{"formula": "BH3 on Mo(321) with 10.8 preadsorbed F atoms per nm²", "case": "A = 1.11 nm²", "xc": "rev-vdW-DF2", "remark": "this method missed its lab check on clean surfaces; the layer rearranges into a higher form than its reference, and a lower one may exist", "adsorption energy (negative if bound) [eV]": -1.67, "change in adsorption energy from the clean surface (positive if weaker) [eV]": 1.21}
{"formula": "amorphous Ga-Zn mixed oxide with a molar Ga-to-Zn ratio of 5:1", "case": "O atom (bonded to 4 Ga; to 3 Ga without the defect; 2.56 Å from the defect) at interstitial H (charge -1; as H on metal; nearest metals Zn at 1.7 Å, Ga at 1.7 Å, Zn at 2.8 Å, Ga at 3.1 Å and Ga at 3.1 Å)", "xc": "HSE06 on r2SCAN geometries", "remark": "such values missed their lab check; a learned potential made the glass; usually not the lowest form at this charge; the sign means little, as η is near 1", "quadrupole coupling C_Q of ¹⁷O [MHz]": -1.72}
{"formula": "reaction Ir(MeCp)(cod)* → Ir(cod)* + (MeCp)* on Ir(111) precovered with 1.2 (MeCp) per nm²", "case": "1.61 nm² cell, cod: 1,5-cyclooctadiene", "xc": "harmonic transition-state theory on RPBE//rev-vdW-DF2", "remark": "the path may rise further; only an estimate, as no saddle converged; may be too fast, as any rise to the separated fragments isn't counted; the reactant is unbound in this method, so this means little", "log10 of the forward rate constant in s⁻¹ (200 °C)": -8.7, "log10 of the forward rate constant in s⁻¹ (300 °C)": -5.0, "log10 of the forward rate constant in s⁻¹ (400 °C)": -2.4}
{"formula": "amorphous 2:3:1 indium-gallium-zinc oxide", "case": "O atom (neighbours Ga at 1.89 Å (which has 5 O), Zn at 1.99 Å (5 O), In at 2.07 Å (3 O); 2.92 Å from the defect) at an O vacancy holding one H (charge 0; as H on metal; the missing O was bonded to 1 In and 2 Ga; nearest metals Ga at 1.8 Å, Ga at 2.0 Å, In at 2.5 Å, In at 2.6 Å and Ga at 3.5 Å)", "xc": "HSE06 on r2SCAN geometries", "remark": "a learned potential made the glass; it may ionize in a larger cell; this form is never the stable one in HSE06", "net s spin on the atom (in its PAW sphere) [electrons]": 0.008, "net p spin on the atom (in its PAW sphere) [electrons]": 0.035}
{"formula": "α-cristobalite SiO2(101) surface with 4.9 single silanol groups per nm²", "case": "band of the umbrella of CH3 bonded to O (one mode per cell) at the reacting site after the step O-H* + Hf(MeCp)2Me(OMe) → O-Hf(MeCp)Me(OMe)* + MeCpH, simulation cell of 1.6 nm²", "xc": "r2SCAN+rVV10", "remark": "not checked against measurements; the product may have lower forms", "infrared intensity (per cell, field normal to the surface) [km/mol]": 0.2}
{"formula": "amorphous 1:4:1 indium-gallium-zinc oxide", "case": "O atom (bonded to 4 Ga; to 3 Ga without the defect; 2.71 Å from the defect) at interstitial H (charge -1; as H on metal; nearest metals Ga at 1.5 Å, Ga at 2.6 Å, Ga at 2.6 Å, In at 2.9 Å and Zn at 3.2 Å)", "xc": "DFT-r2SCAN", "remark": "such values missed their lab check; a learned potential made the glass; usually not the lowest form at this charge; includes a lasting rearrangement of the glass", "quadrupole coupling C_Q of ¹⁷O [MHz]": 2.02, "field-gradient asymmetry η": 0.39}
{"formula": "amorphous 1:2:1 indium-gallium-zinc oxide", "case": "Ga atom (bonded to 4 O; 2.58 Å from the defect) at interstitial H (charge -1; as a hydroxyl; nearest metals Zn at 2.5 Å, Zn at 2.5 Å, Ga at 2.6 Å, Ga at 2.6 Å and Ga at 2.9 Å)", "xc": "LAK on r2SCAN geometries", "remark": "such values missed their lab check; a learned potential made the glass; metals trap two of the electrons, and in HSE06 such forms are almost never as stable as charge +1; includes a lasting rearrangement of the glass", "quadrupole coupling C_Q of ⁷¹Ga [MHz]": 29.2}
{"formula": "reaction Co(cyclo[C(CHCH3)CHCHCHCH])* → Co* + cyclo[C(CHCH3)CHCHCHCH]* on Co/Si-terminated CoSi2(110)", "xc": "rev-vdW-DF2", "Co-C distance in the transition state (breaking bond) [Å]": 2.73, "magnitude of the transition state's imaginary frequency (rigid slab) [cm-1]": 93, "net Bader charge on the adsorbate in the transition state [e]": -0.45, "zero-point correction to the forward barrier [eV]": -0.05}
{"formula": "Au", "sg": "Fm-3m", "case": "Pb replacing Au at the coherent twin interface with (111) twin plane, bulk site taken as the zero of energy", "xc": "RPBE on rescaled r2SCAN geometries (VASP)", "remark": "not checked against measurements", "site energy (0.0 Å from the fault's middle, in hexagonal stacking) [eV]": -0.054, "site energy (2.4 Å from the fault's middle, in cubic stacking) [eV]": -0.029}
{"formula": "clean (111)A surface of InP with 2×2 reconstruction", "case": "reaction Ga(C2H5)3(g) → Ga(C2H5)2* + C2H5* (dissociative adsorption; Ga(C2H5)2 goes to the P atom and C2H5 to the In atom) at two bonded surface atoms (bare In and bare P), surface supercell of 1.80 nm²", "xc": "HSE06-D3(BJ)//r2SCAN+rVV10", "remark": "not checked against measurements", "adsorption energy before reaction (negative if bound) [eV]": -1.16, "reaction energy (from the separated reactants to the product) [eV]": -1.84}
{"formula": "threefold-coordinated N with a dangling bond (bonded to three Ga) near the Al2SiO5/GaN(0001) interface", "case": "1.0 Å into the GaN from interface 2, the N face, (000-1), of GaN against Al2SiO5, total charge 0, reaction: N-H + H′2 → N-H′ + HH′", "xc": "DFT-HSE06", "remark": "one path at one site in one model; not checked against measurements", "energy of the initial state relative to the neutral passivated site alone and H2 in the gas [eV]": 0.20, "energy of the transition state relative to the neutral passivated site alone and H2 in the gas [eV]": 2.39, "energy of the final state relative to the neutral passivated site alone and H2 in the gas [eV]": 0.20}
{"formula": "m-ZrO2", "case": "(Va_O–Ca_Zr) defect complex, most stable geometry for each charge state", "xc": "DFT-r2SCAN", "remark": "not checked against measurements", "relaxation volume (charge 0) [Å³]": 5.2, "slope of the formation energy with tensile biaxial strain in the (001) plane (charge 0) [meV/%]": -77, "slope of the formation energy with tensile strain under uniaxial stress along [100] (charge 0) [meV/%]": -36}
{"formula": "encounter complex for gas-phase conversion of MoO2(C2H5)Cl and Zn(C2H5)2 into MoO2(C2H5)2 and Zn(C2H5)Cl by ligand exchange", "case": "S = 0", "xc": "PW6B95-D3(BJ)//ωB97X-D3(BJ)", "remark": "not checked against measurements", "enthalpy at 298 K relative to the separated reactants [kJ/mol]": -28.6}
{"formula": "gaseous Ta(NtBu)(NEtMe)", "case": "name: (tert-butylimido)(ethylmethylamido)tantalum", "xc": "G0W0@ωB97X-D3(BJ)//ωB97X-D3(BJ)", "remark": "not checked against measurements", "binding energy of occupied level 13 (counted from the highest, with levels of like energy grouped) [eV]": 15.1, "binding energy of occupied level 14 (counted from the highest, with levels of like energy grouped) [eV]": 15.4, "binding energy of occupied level 15 (counted from the highest, with levels of like energy grouped) [eV]": 16.1, "binding energy of occupied level 16 (counted from the highest, with levels of like energy grouped) [eV]": 16.5, "binding energy of occupied level 17 (counted from the highest, with levels of like energy grouped) [eV]": 17.4, "binding energy of occupied level 18 (counted from the highest, with levels of like energy grouped) [eV]": 19.6}
{"formula": "VN", "sg": "P-6m2", "case": "Mn migration by the vacancy mechanism, on V's site, paired with a vacancy of V", "xc": "PBEsol on r2SCAN geometries", "magnetic moment of Mn (at the transition state) [μB]": 0}
{"formula": "amorphous 10:1:1 indium-gallium-zinc oxide", "case": "O atom (neighbours In at 2.02 Å (which has 5 O), In at 2.08 Å (5 O), In at 2.12 Å (6 O)), sample 7, generated by quenching, no defect introduced, smeared by 1 eV, energy axis anchored to the peak position measured for ZnO", "xc": "r2SCAN with half a core hole", "remark": "such values missed their lab check; a learned potential made the glass", "onset of the O K-edge absorption (where the cross-section reaches 0.25 Mb) [eV]": 531.23, "centroid of the O K-edge absorption (over 528 to 548 eV) [eV]": 538.41, "peak energy of the O K-edge absorption (1st of 3 peaks) [eV]": 533.7, "peak energy of the O K-edge absorption (2nd of 3 peaks) [eV]": 536.6, "peak energy of the O K-edge absorption (3rd of 3 peaks) [eV]": 538.4}
{"formula": "Si", "sg": "Fd-3m", "case": "ordered C-for-Si substitution (1 per 32 Si sites), Si31C (I-43m), uncharged cell", "xc": "DFT-r2SCAN", "remark": "good to about 1 Å³", "volume change per C atom (from the pure host) [Å³]": -24.8}
{"formula": "the gas-phase ligand exchange SiBr3CH3 + Al(CH3)3 → SiBr2(CH3)2 + Al(CH3)2Br", "xc": "PW6B95-D3(BJ)//ωB97X-D3(BJ)", "remark": "not checked against measurements", "activation enthalpy at 298 K (from separated reactants, singlet path) [kJ/mol]": 68.1}
{"formula": "diamond(111), with one F on each top C atom", "case": "etch step (*C)3CF + F(g) → (*C)2CF2 + *C• (F• breaking the C-C back bond), 0.88 nm² cell", "xc": "rev-vdW-DF2//r2SCAN+rVV10", "remark": "not checked against measurements; its electronic state is in doubt", "reaction energy (from the separated reactants to the product) [eV]": 4.42}
{"formula": "cubic Dy2O3", "case": "Fe_i center", "xc": "r2SCAN with HSE06 band edges", "remark": "a lower state may be missing; such peaks were too low in GaN", "emission peak if radiative (hole capture at charge +1) [eV]": 1.93}
{"formula": "cubic Y2O3", "sg": "Ia-3", "case": "(Zr_Y–Ca_Y) defect complex, charge +1, spin 1/2, on the Y site with 6 O at a mean 2.28 Å and the Y site with 6 O at a mean 2.28 Å, about C1 symmetry, nucleus: O with 3 Y at 2.30 to 2.54 Å and 1 Ca at 2.50 Å, with the most spin", "xc": "r2SCAN on HSE06 geometries", "quadrupole coupling eQVzz/h of ¹⁷O [MHz]": -11.8, "net spin on the atom (in its Voronoi cell) [electrons]": 0.641}
{"formula": "bixbyite In2O3", "sg": "Ia-3", "case": "Mg on In's site next to Zn on In's site, charge -1, spin 1/2, on the In site with 6 O at a mean 2.18 Å and the In site with 6 O at a mean 2.19 Å, about C1 symmetry, nucleus: O with 4 In at 2.15 to 2.25 Å, 2.71 Å from the atom with the most spin", "xc": "DFT-HSE06", "remark": "this charge is never the stable one", "isotropic ¹⁷O hyperfine coupling a [MHz]": -8.14, "axial ¹⁷O hyperfine coupling b (A∥ = a + 2b) [MHz]": -9.32, "quadrupole coupling eQVzz/h of ¹⁷O [MHz]": -1.08, "field-gradient asymmetry η": 0.75, "net spin on the atom (in its Voronoi cell) [electrons]": 0.050, "net s spin on the atom (in its PAW sphere) [electrons]": 0.001}
{"formula": "cubic Sc2O3", "sg": "Ia-3", "case": "(Zr_Sc–Al_Sc) defect complex, most stable geometry for each charge state", "xc": "DFT-r2SCAN", "remark": "not checked against measurements", "lowest principal value of the elastic dipole (positive if it expands the crystal) (charge +1, Fermi level at the valence band top) [eV]": -8.0, "middle principal value of the elastic dipole (positive if it expands the crystal) (charge +1, Fermi level at the valence band top) [eV]": -7.7, "highest principal value of the elastic dipole (positive if it expands the crystal) (charge +1, Fermi level at the valence band top) [eV]": -6.6}
{"formula": "reaction Rh(acac)(CO)2* + O* → Rh(acac)(CO)* + CO2* on Rh(100)", "case": "acac: acetylacetonate", "xc": "RPBE//rev-vdW-DF2", "activation barrier from the separately adsorbed reactants [eV]": 1.40}
{"formula": "BN", "sg": "F-43m", "case": "Si on B's site, charge 0, spin 1/2, about C3v symmetry, nucleus: Si with 4 N at 1.68 to 1.69 Å, part of the defect and with the most spin", "xc": "DFT-HSE06", "remark": "this charge is never the stable one; the cell is far too small for this state", "net spin on the atom (in its Voronoi cell) [electrons]": 0.041, "net s spin on the atom (in its PAW sphere) [electrons]": 0.001, "net p spin on the atom (in its PAW sphere) [electrons]": 0.013, "net d spin on the atom (in its PAW sphere) [electrons]": 0.010}
{"formula": "Ti5Si3", "sg": "P63/mcm", "case": "Bi on Ti's site, the lowest of the inequivalent sites, rich limits set by the pure elements or spontaneous vacancies, ignoring other compounds", "xc": "optB86b-vdW on r2SCAN geometries", "remark": "not checked against measurements", "solution energy (Ti-rich, Bi from bulk Bi) [eV]": 3.28, "solution energy (Si-rich, Bi from bulk Bi) [eV]": 2.04}
{"formula": "amorphous Ga-Zn oxide (Ga:Zn = 2:1)", "case": "Ga atom (bonded to 5 O at 1.85 to 2.03 Å), defect-free, quenched sample 3", "xc": "LAK on r2SCAN geometries", "remark": "such values missed their lab check; a learned potential made the glass", "quadrupole coupling C_Q of ⁷¹Ga [MHz]": -15.6}
{"formula": "interstitial H near the interface of amorphous La2O3 on amorphous HfO2", "case": "6.3 Å into the amorphous La2O3 from interface 2, bonded to 1 O at charge +1, bonded to 4 La at charge -1, Fermi level at the VBM of amorphous La2O3, against H2 molecules", "xc": "DFT-r2SCAN", "remark": "one site in one model; the H stays a proton, with its electrons on the stack's own atoms; not checked against measurements", "formation energy (charge 0) [eV]": 0.89}
{"formula": "HfO2 (amorphous, 6.7 surface F per nm²)", "case": "surface Hf atom (bonded to 3 O and 3 F, and to O of the adsorbate; 2.7 Å below the adsorbate-free surface's top heavy atom) beside intact adsorbed EtOH, adsorbed at a surface density of 0.84 × 10¹⁴ per cm²", "xc": "PBEsol ΔSCF on r2SCAN+rVV10 geometries", "remark": "its lab check passed, but had no case like this; one small patch, and a learned potential made the glass; the surface is metastable, as it has a lower form; a bond of the surface opens; less sure for a transition metal in a compound", "core-level Hf 4f7/2 binding-energy shift (relative to the substrate's own line) [eV]": 0.63}
{"formula": "amorphous Hf2Si2O5N2", "case": "reaction Si-O + NH3 → Si-NH2 + H-O of one molecule with one Si-O bond, at one 1.61 Å bond picked for a low product, with the attacked Si bonded to 3 O and 1 N, and the leaving O to 1 Si and 1 Hf at an angle of 97° to the bond", "xc": "r2SCAN+rVV10", "remark": "a learned potential made the glass; the highest of 2 saddles", "zero-point correction to the transition-state energy (relative to the free gas and the empty glass) [eV]": -0.01}
{"formula": "amorphous Ga-Zn mixed oxide with a molar Ga-to-Zn ratio of 1:5", "case": "O atom (bonded to 4 Zn; 2.97 Å from the defect) (the lower in coupling of 2 such) at an O vacancy with one H 2.3 Å away (charge -1; as H on metal; the missing O was bonded to 1 Ga and 3 Zn; the metals nearest to the vacant site are Zn at 1.3 Å, Ga at 1.5 Å, Zn at 2.0 Å, Zn at 2.4 Å and Zn at 3.5 Å)", "xc": "DFT-r2SCAN", "remark": "such values missed their lab check; a learned potential made the glass; metals trap two of the electrons, and in HSE06 such forms are almost never as stable as charge +1", "quadrupole coupling C_Q of ¹⁷O [MHz]": -1.26, "field-gradient asymmetry η": 0.17}
{"formula": "Mg1 Se2 Zn1", "sg": "P-4m2", "case": "Au_Zn center, ordered alloy", "xc": "r2SCAN+rVV10 with HSE06 band edges", "remark": "spin-orbit coupling matters here, and is left out; less sure for a partly filled d or f shell; the host's gap may be too narrow; this method missed its lab check", "transition level above valence band (+1/0) [eV]": 0.43, "transition level below conduction band (+1/0) [eV]": 2.51, "transition level above valence band (0/-1) [eV]": 1.12, "transition level below conduction band (0/-1) [eV]": 1.82}